First-principles data

formula; system; method; remark; length of the Rh–H bond [Å]; length of the shortest rhodium–rhodium bond [Å]; max. Rh-Rh bond distance [Å]; surface–adsorbate Rh–Se bond length [Å]
pristine rhodium (111) substrate; "surface Rh atom (bonded to H and 9 Rh, and to Se of the adsorbate; 0.1 Å above the adsorbate-free surface's top heavy atom; one of 2 alike) beside reacted H2Se (split into Se (on Rh) and 2 × H (on Rh)), adsorbed at an areal density of 1.01/nm²"; r2SCAN+rVV10; other products may be lower; 1.82; 2.70; 2.75; 2.39